Simulation summary

- amorphous InGaZnO4 of low density (5.53 g/cm³), Zn atom (bonded to 4 O at 1.95 to 2.00 Å), defect-free, quenched sample 1: HSE06 on r2SCAN geometries (remark: such values missed their lab check; a learned potential made the glass) quadrupole coupling C_Q of ⁶⁷Zn -16.2 MHz